HSE06+D3 predicts that CSe2 (Cmce) has a minimum optical phonon frequency ω_min at the Γ point (imaginary modes negative) of 19.44 cm⁻¹.
MACE-MPA-0 (machine-learned potential) predicts that Ir6Pt (C2/m, No. 12) has a minimum optical phonon frequency ω_min at the Γ point (imaginary modes negative) of 114.6 cm⁻¹.
MACE-MPA-0 (machine-learned potential) predicts that Ta4NbGa3 (I4/mmm, No. 139) has a minimum optical phonon frequency ω_min at the Γ point (imaginary modes negative) of 63.41 cm⁻¹.
GGA-PBEsol gives Hf4Mo (R-3m, No. 166) a minimum optical phonon frequency ω_min at the Γ point (imaginary modes negative) of 75.04 cm⁻¹.